Simulation summary

According to LAK on r²SCAN geometries, a Zn atom (bonded to 4 O; 3.97 Å from the defect) at an O vacancy holding one H (charge +1; as H on metal; the missing O was bonded to 1 In, 1 Ga and 2 Zn; nearest metals Ga at 2.0 Å, Zn at 2.2 Å, Zn at 2.4 Å, In at 3.0 Å and Ga at 3.1 Å) in amorphous InGaZnO4 (remark: such values missed their lab check; a learned potential made the glass; the sign means little, as η is near 1) has a ⁶⁷Zn NMR quadrupolar coupling parameter C_Q of 18.7 MHz.